Simulation summary

Q: What does HISS give for a neutral vacancy on the platinum sublattice (VPt) (next to 10 Pt and 2 Sc) in ScPt7 (Fm-3m, No. 225) (32-site supercell)?
A: The near-Fermi-level density of states (DOS, window half-width ≈ 0.4 eV) is 0.644 states/eV per atom.

Task: estimate the DFT-HSE06 result for BaPt2Au3 (P6/mmm) (remark: doubtful).
Answer: near-Fermi-level density of states (DOS, window half-width ≈ 0.4 eV) 0.249 states/eV per atom

Q: What does DFT-HSE06 give for a tin dopant on a gallium site (SnGa) (6-fold site) in LaNiGa3 (I4mm, No. 107) (substitution level 1/15)?
A: The near-Fermi-level density of states (DOS, window half-width ≈ 0.4 eV) is 0.349 states/eV per atom.

Q: What does DFT-PBEsol give for a neutral vacancy on the antimony sublattice (VSb) in Mg3Pd4Sb (R-3m, No. 166) (32-site supercell)?
A: The near-Fermi-level density of states (DOS, window half-width ≈ 0.4 eV) is 0.390 states/eV per atom.

Task: estimate the DFT-PBEsol result for neutral zirconium on the iodine site (ZrI) (3-fold site) in Zr6BI12 (R-3, No. 148) (38-site supercell).
Answer: near-Fermi-level density of states (DOS, window half-width ≈ 0.4 eV) 0.325 states/eV per atom

Task: estimate the DFT-PBEsol result for neutral tantalum on the zirconium site (TaZr) in ZrTa2N4 (Cmcm, No. 63) (42-site supercell).
Answer: near-Fermi-level density of states (DOS, window half-width ≈ 0.4 eV) 0.340 states/eV per atom

Task: estimate the r2SCAN+rVV10 result for a chromium dopant on a molybdenum site (CrMo) (15-fold site) in Mo4Ni3 (Cmmm, No. 65) (substitution level 1/16) (remark: doubtful: the cells may be in different spin or electronic states, so their differences needn't come from the stated change).
Answer: near-Fermi-level density of states (DOS, window half-width ≈ 0.4 eV) 0.936 states/eV per atom

Q: What does HISS give for Zr3Ti4As4 (Immm, No. 71)?
A: The near-Fermi-level density of states (DOS, window half-width ≈ 0.4 eV) is 0.421 states/eV per atom.